crystal	symmetry	method	remark	result	experiment
rhombohedral OsBiBa₂O₆	R3̄	r2SCAN meta-GGA	-	largest atomic moment 1.38 μB; magnetisation 0.00 T; lead of parallel spins over the best other order -27 meV per magnetic atom	-
hexagonal CrLiB₄	P6/mmm	r2SCAN meta-GGA	-	energy of formation -0.3 eV/atom	-
trigonal Ru₈Cs₃P₉	P3̄m1	a learned potential, on a structure that the potential relaxed and DFT didn't	-	volume by a learned potential, on a structure that it relaxed and DFT didn't 20.21 Å³ per atom; formation energy by a learned potential, on a structure that it relaxed and DFT didn't -0.286 eV per atom; energy above rivals by a learned potential, on a structure that it relaxed and DFT didn't 334 meV per atom	-
TlLaTiO4	P4/nmm	HSE06 hybrid DFT	-	energy of formation -2.8 eV/atom	-
PdGeF8	C2	r2SCAN, of the electrons alone	-	refractive index 1.702; birefringence 0.135	-
rhombohedral IrIn₆O₁₂	R3̄	r2SCAN meta-GGA	-	largest atomic moment 1.14 μB; magnetisation 0.00 T; lead of parallel spins over the best other order -4 meV per magnetic atom	-
trigonal TiIn₂Br₆	P3̄	r2SCAN+rVV10	-	density 4.64 g/cm³; cohesive energy 3.19 eV/atom	-
hexagonal Zr₂Y₃Si₃	P6₃/mcm	GGA-PBE	-	energy of formation -0.7 eV/atom	-
LuCr(BO3)2	R-3	r2SCAN+U	the magnetic order is undecided	largest atomic moment 2.48 μB; magnetisation 0.35 T; lead of parallel spins over the best other order 0.0 meV per magnetic atom	-
triclinic PBr₄Cl₅	P1	r2SCAN+rVV10	-	theoretical band gap 2.3 eV	-
K2LiIrO6	Fm-3m	GGA-PBE	-	volume 13 Å³/atom	-
CaThSe3	R-3	rev-vdW-DF2	-	theoretical band gap 2.5 eV	-
Cu2UO4	C2/m	r2SCAN+rVV10	-	theoretical band gap 0.3 eV	-
trigonal BaI₂O₆	P3̄	HSE06 hybrid DFT	-	theoretical least direct gap 5.77 eV	-
Cu2SiTe3	Cc	r2SCAN meta-GGA	-	density 5.73 g/cm³; energy above competing phases 18 meV/atom; cohesive energy 3.32 eV/atom	Cu2SiTe3 (phase not stated): density 5.47 g/cm³
orthorhombic BiYS₃	Pnma	r2SCAN+rVV10	-	density 5.67 g/cm³; energy above competing phases 5 meV/atom; cohesive energy 4.66 eV/atom	-
hexagonal Ru₃LuB₂	P6/mmm	GGA-PBE	-	density 10.60 g/cm³; energy above competing phases -14 meV/atom; cohesive energy 6.61 eV/atom; states at Fermi level 0.61 per eV per atom	-
orthorhombic Fe₅CeP₃	Cmcm	GGA-PBE	-	net moment 0.0 μB/atom	-
cubic NaRb₂AsBr₆	Fm3̄m	HSE06 hybrid DFT	-	theoretical least direct gap 3.45 eV	-
orthorhombic Li₄SiO₄	Cmcm	DD-r2SCANH	-	excess of the least direct gap over the band gap by DD-r2SCANH 0.00 eV	-
monoclinic HfNa₂Se₃	C2/m	r2SCAN+D3	-	energy of formation -1.6 eV/atom	-
ordered inverse spinel TiMg₂O₄	-	G₀W₀@r2SCAN	-	theoretical excess of the least direct gap over the band gap by G0W0, before the exciton 0.00 eV	-
orthorhombic ordered IrSeBr₀.₅Cl₀.₅	Pmm2	HSE06 hybrid DFT	-	theoretical least direct gap 0.69 eV	-
monoclinic HfLuRbO₄	P2₁/c	HSEsol	-	net moment 0.0 μB/atom	-
monoclinic Al₃B₂P₅O₂₀	C2	HSE06 hybrid DFT	-	theoretical least direct gap 8.18 eV	-
NaGaS2	I222	r2SCAN+rVV10	-	energy of formation -1.0 eV/atom	-
orthorhombic VThS₃	Pnma	r2SCAN meta-GGA	-	theoretical band gap 1.1 eV	-
cubic GaNaCs₂H₆	Fm3̄m	r2SCAN meta-GGA	-	density 3.84 g/cm³; energy above competing phases 57 meV/atom; cohesive energy 2.15 eV/atom	-
rhombohedral KCdN₃O₆	R3	r2SCAN meta-GGA	-	theoretical band gap 2.7 eV	-
rhombohedral ordered Ba₀.₅Sr₀.₅CeO₃	R3	r2SCAN meta-GGA	-	theoretical band gap 2.6 eV	-
Sr3CoN3	P63/m	GGA-PBEsol	-	volume 18 Å³/atom	-
trigonal Mg₂CaSb₂	P3̄m1	diffusion Monte Carlo on cohesion (with LDA's fixed nodes)	-	cohesive energy by diffusion Monte Carlo 2.86 eV per atom	-